Compound & Symmetry & Case & Functional & Remark & Strain derivative of the migration barrier for biaxial strain in the (001) plane (tensile positive) [meV/%] & Strain derivative of the migration barrier for uniaxial stress along [100] (tensile strain positive) [meV/%] \\
\hline
monoclinic HfO2 & P21/c & Cr migration by the interstitial mechanism, path: the lowest for long-range travel along one line, charge +3 & DFT (PBEsol) & a rival form or path lies close; the supercell may bias an open shell's anisotropy; not checked against measurements & -160 & -26 \\